First-principles data

Task: estimate the PBE0@PBE result for AlAsGa2P2 in I-4m2, tetragonal.
Answer: calculated band gap 2.73 eV

Q: What does WC give for Al2GaP3 in P3m1, trigonal?
A: The electron effective mass is 0.34 m_e.

Task: estimate the PBE result for Hg4SSe2Te in P3m1.
Answer: volume 31.3 Å³/atom

Task: estimate the PBE result for bismuth monotelluride in R-3m, rhombohedral (remark: doubtful).
Answer: mean Fermi velocity 11.25 10⁵ m/s

Task: estimate the PBEsol result for antifluorite diberyllium carbide (uniaxial strain ∥ [111]: -1.5%).
Answer: calculated band gap 1.02 eV

Q: What does PBE give for CGeSi6 in Pm, monoclinic (-1.5% (001) biaxial strain)?
A: The volume is 17.6 Å³/atom.

Q: What does r²SCAN+rVV10 give for rock-salt NaBr in Fm-3m (+2.4% biaxial strain in the (001) plane)?
A: The lowest optical phonon at the zone centre (negative if imaginary) is 102.1 cm⁻¹.

Q: What does PBEsol give for C2HfN3Nb2Zr2 in Imm2, orthorhombic (uniaxial strain ∥ [100]: +1.6%)?
A: The longest distance from C to its first shell of neighbours is 2.322 Å and the mean transverse strain is -0.378 %.

Task: estimate the LAK result for HfO7SiY2 in Cm, monoclinic (remark: doubtful: it includes the strain energy of another functional's geometry).
Answer: formation energy -3.69 eV/atom

Q: What does PBE give for C3Si2Zn2 in R3m, rhombohedral?
A: The density of states within about 0.2 eV of the Fermi level is 0.176 states/eV per atom.

Q: What does PET-OMat-S (machine-learned potential) give for TaTi3Si2Ge2 in Pmmm?
A: The formation energy is -0.40 eV/atom.

Q: What does r2SCAN give for AgAuNi4Sn4 in Pm, monoclinic (remark: doubtful: it includes the strain energy of another functional's geometry)?
A: The formation energy is -0.13 eV/atom.

Task: estimate the PET-OMAD-S+D3(BJ) (machine-learned potential) result for AsIn3PSb in Imm2, orthorhombic.
Answer: shear modulus (Hill average) 21.89 GPa, Young's modulus (Hill average) 58.16 GPa, Poisson's ratio (Hill average) 0.329, Vickers hardness (empirical estimate) 3.305 GPa, longitudinal speed of sound in a polycrystal 3.915 km/s and transverse speed of sound in a polycrystal 1.978 km/s

Task: estimate the PBE result for Co3NiSi4 in R3, rhombohedral.
Answer: volume 11.0 Å³/atom

Task: estimate the PBE result for VSbO5 in Amm2.
Answer: formation energy -1.65 eV/atom

Q: What does r2SCAN give for rock-salt ScBi in Fm-3m?
A: The density of states within about 0.2 eV of the Fermi level is 0.154 states/eV per atom and the mean Fermi velocity is 6.259 10⁵ m/s.

Q: What does MACE-MPA-0 (machine-learned potential) give for CaCdPb in P-62m, hexagonal (uniaxial strain ∥ [1-100]: +2%)?
A: The volume is 28.5 Å³/atom.

Task: estimate the PBEsol result for AlBNSb in Pmm2, orthorhombic.
Answer: formation energy -0.07 eV/atom

Q: What does GW (G₀W₀@PBEsol) give for AlGaN2 in Pmn21, orthorhombic (external pressure of 2 GPa)?
A: The calculated band gap is 4.47 eV.

Measurements on unstrained MnB2 (P6/mmm) find a band gap of 0 eV (a metal, no gap).
Q: What does WC give for manganese diboride in P6/mmm, hexagonal (lattice parameters set to TiB2 values)?
A: The calculated band gap is 0.00 eV.

Task: estimate the PW91 result for AgH2LiO2 in Pma2, orthorhombic (remark: doubtful).
Answer: hole mass (harmonic mean over directions) 2.097 m_e

Task: estimate the vdW-DF-C09 result for Sc2Ge2Te5 in P-3m1.
Answer: hole mass (harmonic mean over directions) 0.777 m_e

Q: What does PBE give for MnRu2Co in P3m1?
A: The magnetic moment is 0.13 μB/atom.

Q: What does PBEsol give for Ag3CsO2 in P-3m1, trigonal (-0.8% (0001) biaxial strain)?
A: The volume is 24.6 Å³/atom.

Task: estimate the PBE result for HfN2Zr in P-6m2, hexagonal (remark: doubtful: it includes the strain energy of another functional's geometry).
Answer: formation energy -1.69 eV/atom

Task: estimate the MACE-MPA-0 (machine-learned potential) result for AsGa4Sb3 in Cm, monoclinic.
Answer: volume 28.3 Å³/atom

Q: What does PBE give for CoNi3Si8 in Cmmm (-0.8% uniaxial strain along [010])?
A: The density of states within about 0.4 eV of the Fermi level is 0.195 states/eV per atom.

Task: estimate the LDA result for C2N3V5 in R-3m, rhombohedral (external pressure of 8 GPa).
Answer: density of states within about 0.2 eV of the Fermi level 0.610 states/eV per atom

Q: What does SevenNet-0 (machine-learned potential) give for LuMnCo in Imma (remark: not the ground state)?
A: The volume is 15.1 Å³/atom.

Q: What does LDA give for PbZnSTe in R3m?
A: The formation energy is -0.34 eV/atom.

Task: estimate the PBE result for F4RbY in R-3m, rhombohedral.
Answer: electron effective mass 0.53 m_e

As measured, SrTiO3 (Pm-3m) at ambient pressure has an electronic permittivity of 6.1 (refractive index squared). As measured, SrTiO3 (cubic, Pm-3m) at ambient pressure has a refractive index of 2.41 (mean index). As measured, SrTiO3 (phase not stated) at ambient pressure has a size of the birefringence of 0.001 (single crystal, 99% 18O-substituted, ferroelectric, approximate low-temperature maximum, zero field, rotating analyzer).
Q: What does PBEsol give for strontium titanium trioxide in P4mm, tetragonal (external pressure of 6 GPa)?
A: The lowest optical phonon at the zone centre (negative if imaginary) is 87.25 cm⁻¹, the mean electronic relative permittivity is 6.307, the long-wavelength refractive index (mean over directions) is 2.511 and the birefringence (extraordinary less ordinary index) is 0.000.